LaPtAu (Pmma) was studied in DFT (r2SCAN), where its ε_2 at 3 eV excluding the intraband (Drude) term equals 15 and its ε_2 at 5 eV excluding the intraband (Drude) term equals 8.9.

CaLa2Cu (P4mm) was studied in DFT (r2SCAN), where its ε_2 at 3 eV excluding the intraband (Drude) term equals 7.4 and its ε_2 at 5 eV excluding the intraband (Drude) term equals 4.1.

Sc2V2C3 (C2/m) was studied in DFT (r2SCAN), where its ε_2 at 0.5 eV excluding the intraband (Drude) term equals 21, its ε_2 at 0.75 eV excluding the intraband (Drude) term equals 30, its ε_2 at 1 eV excluding the intraband (Drude) term equals 27, its ε_2 at 1.25 eV excluding the intraband (Drude) term equals 21, its ε_2 at 1.5 eV excluding the intraband (Drude) term equals 21 and its ε_2 at 2 eV excluding the intraband (Drude) term equals 15.

Within DFT (r2SCAN), RhAg2Zn5 (I4/mmm) is found to have an ε_2 at 3 eV excluding the intraband (Drude) term of 12 and an ε_2 at 5 eV excluding the intraband (Drude) term of 7.1.

MgPdAu6 (Fmmm) was studied in DFT (r2SCAN), where its ε_2 at 3 eV excluding the intraband (Drude) term equals 9.7 and its ε_2 at 5 eV excluding the intraband (Drude) term equals 4.9.

Y2CoCuC (P4/mmm) was studied in DFT (r2SCAN), where its ε_2 at 3 eV excluding the intraband (Drude) term equals 11 and its ε_2 at 5 eV excluding the intraband (Drude) term equals 6.2.

YPd2In (P63/mmc) was studied in DFT (r2SCAN), where its ε_2 at 0.5 eV excluding the intraband (Drude) term equals 84, its ε_2 at 0.75 eV excluding the intraband (Drude) term equals 27, its ε_2 at 1 eV excluding the intraband (Drude) term equals 19, its ε_2 at 1.25 eV excluding the intraband (Drude) term equals 14, its ε_2 at 1.5 eV excluding the intraband (Drude) term equals 9.7 and its ε_2 at 2 eV excluding the intraband (Drude) term equals 5.8.

SrAgAs (P-62m) was studied in DFT (r2SCAN), where its ε_2 at 0.5 eV excluding the intraband (Drude) term equals 3.0, its ε_2 at 0.75 eV excluding the intraband (Drude) term equals 3.2, its ε_2 at 1 eV excluding the intraband (Drude) term equals 3.3, its ε_2 at 1.25 eV excluding the intraband (Drude) term equals 3.4, its ε_2 at 1.5 eV excluding the intraband (Drude) term equals 8.1 and its ε_2 at 2 eV excluding the intraband (Drude) term equals 6.0.

Sc6N5 (C2/m) was studied in DFT (r2SCAN), where its ε_2 at 3 eV excluding the intraband (Drude) term equals 4.6 and its ε_2 at 5 eV excluding the intraband (Drude) term equals 5.1.

CaPd8 (I4/mmm) was studied in DFT (r2SCAN), where its ε_2 at 0.5 eV excluding the intraband (Drude) term equals 75, its ε_2 at 0.75 eV excluding the intraband (Drude) term equals 50, its ε_2 at 1 eV excluding the intraband (Drude) term equals 39, its ε_2 at 1.25 eV excluding the intraband (Drude) term equals 29, its ε_2 at 1.5 eV excluding the intraband (Drude) term equals 24 and its ε_2 at 2 eV excluding the intraband (Drude) term equals 17.

FeCo2Ir (Fm-3m) was studied in DFT (r2SCAN), where its ε_2 at 3 eV excluding the intraband (Drude) term equals 20 and its ε_2 at 5 eV excluding the intraband (Drude) term equals 6.6.

Within DFT (r2SCAN), SrCaGa2 (Cmcm) is found to have an ε_2 at 0.5 eV excluding the intraband (Drude) term of 23, an ε_2 at 0.75 eV excluding the intraband (Drude) term of 18, an ε_2 at 1 eV excluding the intraband (Drude) term of 22, an ε_2 at 1.25 eV excluding the intraband (Drude) term of 20, an ε_2 at 1.5 eV excluding the intraband (Drude) term of 20 and an ε_2 at 2 eV excluding the intraband (Drude) term of 14.

Within DFT (r2SCAN), Pd7BiP2 (I4/mmm) is found to have an ε_2 at 3 eV excluding the intraband (Drude) term of 13 and an ε_2 at 5 eV excluding the intraband (Drude) term of 7.1.

Ti3Rh4In (R-3m) was studied in DFT (r2SCAN), where its ε_2 at 0.5 eV excluding the intraband (Drude) term equals 62, its ε_2 at 0.75 eV excluding the intraband (Drude) term equals 39, its ε_2 at 1 eV excluding the intraband (Drude) term equals 23, its ε_2 at 1.25 eV excluding the intraband (Drude) term equals 23, its ε_2 at 1.5 eV excluding the intraband (Drude) term equals 23 and its ε_2 at 2 eV excluding the intraband (Drude) term equals 16.

Within DFT (r2SCAN), Sr3Ga3Si (C2/m) is found to have an ε_2 at 0.5 eV excluding the intraband (Drude) term of 30, an ε_2 at 0.75 eV excluding the intraband (Drude) term of 20, an ε_2 at 1 eV excluding the intraband (Drude) term of 17, an ε_2 at 1.25 eV excluding the intraband (Drude) term of 18, an ε_2 at 1.5 eV excluding the intraband (Drude) term of 19 and an ε_2 at 2 eV excluding the intraband (Drude) term of 15.

LaPd4Si2 (P42/mnm) was studied in DFT (r2SCAN), where its ε_2 at 0.5 eV excluding the intraband (Drude) term equals 71, its ε_2 at 0.75 eV excluding the intraband (Drude) term equals 49, its ε_2 at 1 eV excluding the intraband (Drude) term equals 32, its ε_2 at 1.25 eV excluding the intraband (Drude) term equals 36, its ε_2 at 1.5 eV excluding the intraband (Drude) term equals 24 and its ε_2 at 2 eV excluding the intraband (Drude) term equals 16.